Simulation summary

When the hydrogen–oxygen complex (H_{i}–O_{i}) in monoclinic hafnium oxide (spin state with total moment 1 μB for defect charge 0 and 0 μB for defect charge -1) is calculated with r2SCAN (remark: one charge is never the lowest (negative U); from an extrapolated curve; such barriers missed their lab check, and real ones can be far lower), the Marcus activation energy for electron capture by the defect in charge state 0 is 0.92 eV.